Calculated properties

compound; space group; method; remark; Pugh ratio (K/G); P-wave velocity VP [km/s]; vt [km/s]; Debye-averaged speed of sound [km/s]; characteristic Debye temperature Θ [K]; κL,min [W/mK]
SnPd4La2Ge3; P-4m2, tetragonal; r2SCAN meta-GGA; metallic, and in good metals electrons carry most of the heat; 3.26; 4.30; 2.01; 2.26; 247; 0.62
In5Cu2Ca; Immm, orthorhombic; r2SCAN meta-GGA; metallic, and in good metals electrons carry most of the heat; 2.09; 3.79; 2.05; 2.29; 242; 0.55
Sc2CuZn; Fm-3m; r2SCAN meta-GGA; metallic, and in good metals electrons carry most of the heat; 1.90; 5.44; 3.02; 3.37; 384; 0.94
IrMn5; Cmmm, orthorhombic; r2SCAN meta-GGA; metallic, and in good metals electrons carry most of the heat; 1.39; 4.80; 2.91; 3.21; 396; 1.0
Fe6HfGe4Si2; P6/mmm, hexagonal; r2SCAN meta-GGA; metallic, and in good metals electrons carry most of the heat; 1.58; 5.86; 3.43; 3.81; 478; 1.3
PtIrLa3; C2/m, monoclinic; r2SCAN meta-GGA; metallic, and in good metals electrons carry most of the heat; 3.15; 3.04; 1.44; 1.62; 153; 0.33
CaBiFe2O6; R3; r²SCAN+U; -; 2.17; 6.01; 3.21; 3.59; 467; 1.3
ordered In0.875Al0.125As; F-43m, cubic; r²SCAN+rVV10; -; 2.06; 4.34; 2.35; 2.63; 260; 0.55
SnLa2O5; Pnma, orthorhombic; r2SCAN meta-GGA; -; 2.42; 5.88; 3.04; 3.40; 407; 1.1
Ti2Sc2Sb2N; I4/mmm, tetragonal; r2SCAN meta-GGA; metallic, and in good metals electrons carry most of the heat; 1.90; 5.49; 3.06; 3.40; 384; 0.93
monoclinic BiSrO3; -; r2SCAN meta-GGA; -; 2.19; 5.15; 2.74; 3.06; 366; 0.95
GaPt6Ba2As; R-3m, rhombohedral; r2SCAN meta-GGA; metallic, and in good metals electrons carry most of the heat; 4.10; 3.53; 1.52; 1.71; 182; 0.47